Q: What does r²SCAN + SOC + Boltzmann transport with a constant mean free path give for orthorhombic CaPtSn [Pnma] (r2SCAN-relaxed structure, b < a < c) (remark: the same calculation in r2SCAN missed its lab check; the mean Hall coefficient's sign depends on the scattering that is assumed)?
A: The weak-field ordinary Hall coefficient at 295 K with the magnetic field along the a axis is 3.22 ×10⁻¹⁰ m³/C, the ordinary Hall coefficient for B ∥ b and ω$_{cτ}$ ≪ 1 at 295 K (R$_{H}$ < 0 for electrons) is -1.43 ×10⁻¹⁰ m³/C, the ordinary Hall coefficient R$_{0}$ in the low-field limit (T = 295 K, H ∥ c, negative for electrons) is -4.41 ×10⁻¹⁰ m³/C and the orientation-averaged normal Hall coefficient at 295 K (low field, negative for n-type conduction) is -0.871 ×10⁻¹⁰ m³/C.

Q: What does LAK + Boltzmann transport with a constant mean free path give for cubic SrPb$_{3}$ [Pm$\bar{3}$m] (at the r2SCAN equilibrium geometry) (remark: the same calculation in r2SCAN missed its lab check; the lattice has imaginary phonons at 295 K in one or more functionals)?
A: The weak-field ordinary Hall coefficient at 295 K is -31.4 ×10⁻¹⁰ m³/C.

Task: estimate the HSE06 + Boltzmann transport with a constant relaxation time result for pyrite CuS$_{2}$ (at the r2SCAN equilibrium geometry) (remark: the same calculation in r2SCAN missed its lab check on Hall coefficients for a constant mean free path).
Answer: weak-field ordinary Hall coefficient at 295 K 2.69 ×10⁻¹⁰ m³/C

Q: What does PBEsol + Boltzmann transport with a constant mean free path give for cubic Li$_{3}$Tl [Fm$\bar{3}$m] (at the r2SCAN equilibrium geometry) (remark: the same calculation in r2SCAN missed its lab check)?
A: The weak-field ordinary Hall coefficient at 295 K is 0.623 ×10⁻¹⁰ m³/C.

Q: What does r²SCAN + Boltzmann transport with a constant relaxation time give for cubic KBi$_{2}$ [Fd$\bar{3}$m] (at the r2SCAN equilibrium geometry) (remark: this method missed its lab check on Hall coefficients for a constant mean free path; without dispersion, so weakly bound layers or chains may lie too far apart)?
A: The weak-field ordinary Hall coefficient at 295 K is -0.836 ×10⁻¹⁰ m³/C.

Q: What does PBEsol + Boltzmann transport with a constant mean free path give for hexagonal ZrReSi [P$\bar{6}$2m] (at the r2SCAN equilibrium geometry) (remark: the same calculation in r2SCAN missed its lab check; so anisotropic that a polycrystal's value can lie far from the mean)?
A: The weak-field ordinary Hall coefficient at 295 K with the magnetic field along the a axis is 8.04 ×10⁻¹⁰ m³/C, the ordinary Hall coefficient R$_{0}$ in the low-field limit (T = 295 K, H ∥ c, negative for electrons) is 32.0 ×10⁻¹⁰ m³/C and the orientation-averaged normal Hall coefficient at 295 K (low field, negative for n-type conduction) is 16.0 ×10⁻¹⁰ m³/C.

Task: estimate the r²SCAN + SOC + Boltzmann transport with a constant relaxation time result for tetragonal MoNi$_{4}$ [I4/m] (at the r2SCAN equilibrium geometry) (remark: the same calculation in r2SCAN missed its lab check on Hall coefficients for a constant mean free path).
Answer: weak-field ordinary Hall coefficient at 295 K with the magnetic field along the a axis 3.41 ×10⁻¹⁰ m³/C, ordinary Hall coefficient R$_{0}$ in the low-field limit (T = 295 K, H ∥ c, negative for electrons) 0.629 ×10⁻¹⁰ m³/C and orientation-averaged normal Hall coefficient at 295 K (low field, negative for n-type conduction) 2.48 ×10⁻¹⁰ m³/C

Task: estimate the r²SCAN + SOC + Boltzmann transport with a constant relaxation time result for Hf5Ge3 [P63/mcm] (r2SCAN structure) (remark: the same calculation in r2SCAN missed its lab check on Hall coefficients for a constant mean free path).
Answer: weak-field ordinary Hall coefficient at 295 K with the magnetic field along the a axis -1.65 ×10⁻¹⁰ m³/C, ordinary Hall coefficient R$_{0}$ in the low-field limit (T = 295 K, H ∥ c, negative for electrons) 10.8 ×10⁻¹⁰ m³/C and orientation-averaged normal Hall coefficient at 295 K (low field, negative for n-type conduction) 2.49 ×10⁻¹⁰ m³/C